{"formula": "an O vacancy with added 2 H near the interface of amorphous Al2O3 on bixbyite In2O3(001)", "case": "4.7 Å into the bixbyite In2O3 from interface 1", "xc": "HISS", "remark": "one site in one model; shallow levels aren't counted; the passivant doesn't stay bonded at the defect", "charge state of lowest formation energy with E_F at the VBM of In2O3 in the bixbyite structure [e]": 4, "equilibrium charge state (E_F at the CBM of bixbyite-type In2O3) [e]": 2}